DFT results

Nb3O2Te4 (space group C2/m) | r²SCAN+rVV10 | formation energy from the elements: -1.19 eV atom⁻¹
NiCu15Lu16O48 (space group P-1) | r²SCAN+U (remark: the magnetic order is undecided) | largest atom-resolved magnetic moment: 0.98 μ_B | magnetic polarization J: 0.01 T | FM stabilisation energy against the most favourable competing order: 0.0 meV per magnetic atom
YHf2N3 (space group P63/mmc) | r²SCAN | atomic volume: 12.6 Å³ per atom
Ir3TaMg2 (space group Cmmm) | r²SCAN | net magnetization: 0.00 μB per atom
Ti2Ge (space group P6_3/mmc) | r²SCAN+rVV10 | density ρ: 6.01 g/cm3 | E_compound − E_competing phases: 59 meV per atom | cohesive energy: 5.26 eV atom⁻¹ | DOS at EF: 0.09 per eV per atom
Cu2Tl2GeSe4 (space group Fmm2) | r²SCAN+rVV10 | atomic volume: 23.4 Å³ per atom
(1 1 1)-oriented Bi3Sr surface (space group Pm-3m) | r²SCAN (remark: on (111), O next to Sr, H to Bi) | ΔE‡_diss(H2O*, r²SCAN): 1.35 eV | r²SCAN barrier height Eb for dissociative chemisorption of gaseous H2O: 0.66 eV | r2SCAN TS energy for H2O dissociation relative to the gas-phase molecule and clean surface: 0.662 eV
(2 1 0)-oriented CdMg3Te4 surface (space group P-43m) | r²SCAN | specific surface energy: 0.43 J m-2
Rb2PbO3 (space group Cmc21), (311) surface | r²SCAN+rVV10 | specific surface energy: 0.56 J m-2
RuPS (space group P2_1/c) | r²SCAN | elastic shear modulus: 119 GPa | elastic modulus: 290 GPa
Al2Fe3Nb (space group C2/m) | r²SCAN | elastic shear modulus: 71 GPa | elastic modulus: 179 GPa
InZn3Y4 (space group R-3m) | r²SCAN | bulk modulus B0: 64 GPa
(0 0 1)-oriented Ruddlesden-Popper Cr2Sr3O7 surface (space group I4/mmm) | r²SCAN+U (remark: with the H2O split) | E_ads (H2O, metal/metalloid ion site): -1.14 eV | ΔΔE_ads(H2O − NH3) at a metal/metalloid ion site: -0.59 eV
CuBiOS (space group P4/nmm) | the study of doping limits (r²SCAN, against HSE06's band edges) | n-type Fermi-level pinning position below the conduction band edge: 0.60 eV
(1 1 -1)-oriented wolframite WNiO4 surface | r²SCAN | specific surface energy: 0.91 J m-2
La5Ge6 (space group Cmmm) | r²SCAN | calculated VBM–CBM gap: 0.00 eV
(1 0 0)-oriented GaPtZr4 surface (space group P4/mcc) | r²SCAN | vacuum work function: 3.79 eV
Sr2LaTa3O11 (space group Immm), (001) surface | r²SCAN | r2SCAN-calculated energy of nondissociative adsorption of H2: -0.08 eV
Gd2O6Se (space group I-42m) | r²SCAN | density ρ: 6.44 g/cm3 | E_compound − E_competing phases: 71 meV per atom | cohesive energy: 5.51 eV atom⁻¹
calcium ferrite-type Al2CaO4 | r²SCAN+rVV10 | elastic shear modulus: 141 GPa | elastic modulus: 344 GPa
(0 0 1)-oriented Nd5AsS4 surface (space group I4/mmm) | r²SCAN | r2SCAN-calculated energy of nondissociative adsorption of NH3: -0.71 eV
(0 1 0)-oriented PdLaCa surface (space group Cmcm) | r²SCAN+rVV10 | vacuum work function: 2.72 eV
Bi2Ca3Sb (space group P6_3/mcm), face: (0 0 1) | r²SCAN+rVV10, with faces that a learned potential relaxed and DFT didn't | nanoparticle formation energy ΔEf at a size of 5 nm, using slab models relaxed only with a machine-learned interatomic potential: -0.819 eV atom⁻¹
V4Zn5 (space group I4/mmm) | r²SCAN+rVV10 | density ρ: 7.23 g/cm3 | E_compound − E_competing phases: 17 meV per atom | cohesive energy: 3.21 eV atom⁻¹ | DOS at EF: 0.59 per eV per atom